1. HfO2 (space group Pca21), Si on Hf's site next to Si on Hf's site, charge +1, spin 1/2, about C1 symmetry, nucleus: Si with 4 O at 1.64 to 1.67 Å, part of the defect, 2.84 Å from the atom with the most spin: PBEsol on HSE06 geometries (remark: a lower, rearranged state exists; the electron may be partly the host's own) net unpaired spin inside the atomic Voronoi polyhedron -0.002 electrons